Simulation summary

According to r2SCAN, interstitial H in amorphous InGaZnO4 (cooling rate of 270 × 10¹² K/s) (168-atom sample no. 2) (remark: a learned potential made the glass; not checked against measurements) has an average site energy over all O sites, referenced to the lowest-energy configuration found, q = +1 of 0.99 eV and a std. dev. of E over all O sites, charge state +1 of 0.40 eV.